Q: What does r2SCAN on r2SCAN+rVV10 geometries give for a surface Ni atom (bonded to 4 Si, and to 2 C of the adsorbate; 0.2 Å above the adsorbate-free surface's top heavy atom) beside intact adsorbed pyridine on bare NiSi(010), in the setting Pnma, whose b is the shortest axis (coverage 0.89 per nm²) (remark: the thin slab distorts; the surface is metastable, as it has a lower form)?
A: The initial-state Bader charge of Ni (no core hole) is -0.30 e and the Bader charge on core-ionised Ni, counting the hole's positive charge is 0.03 e.

Q: What does r2SCAN on r2SCAN+rVV10 geometries give for a surface Ni atom (bonded to 6 Al and 4 Ni, and to O of the adsorbate; 0.2 Å below the adsorbate-free surface's top heavy atom) beside reacted O3 (split into 3 × O (on Al and Ni)) on bare NiAl(110) surface (surface coverage 1.08 nm⁻²) (remark: other products may be lower)?
A: The initial-state Bader charge of Ni (no core hole) is -1.18 e and the Bader charge on core-ionised Ni, counting the hole's positive charge is -0.58 e.